harmonic transition-state theory on RPBE//rev-vdW-DF2 run on HCOOH* → COOH* + H* on ethylbenzene-precovered Ru(0001) (1.3 molecules/nm²), 1.59 nm² cell, PhEt: ethylbenzene (remark: any barrier to entering the layer is left out) finished: log10 of the reaction probability per collision from the gas (300 °C, if the layer doesn't block it) = -10.9
harmonic transition-state theory on r2SCAN+rVV10//rev-vdW-DF2 run on the reaction Mo(N(CH3)2)4* → Mo(CH3NCH2)(N(CH3)2)3* + H* on Mo(110) precovered with 11.4 Si per nm², 1.75 nm² cell (remark: the same calculation in rev-vdW-DF2 missed its lab check on clean surfaces' barriers; may be too fast, as any rise to the separated fragments isn't counted) finished: log10 of the reaction probability per collision from the gas (300 °C) = 0.0